DFT results

According to r²SCAN, W2PtNi (Pmmm) has a V/N of 14.3 Å³/atom.